{"compound": "adsorbed CC(O)CCO on Ir(100)", "method": "rev-vdW-DF2", "smallest bond length between C of the adsorbate and Ir of the surface [Å]": 1.94, "maximum C-C bond length within the adsorbate [Å]": 1.53, "maximum C–O bond distance in the adsorbate [Å]": 1.21}